{"compound": "In4AlBi2Sb3", "space_group": "P1", "method": "DFT-HSE06", "remark": "doubtful: it includes the strain energy of another functional's geometry", "ΔH_mix relative to In4AlSb5 (I-4) and In4AlBi5 (I-4) [meV per atom]": 2.631}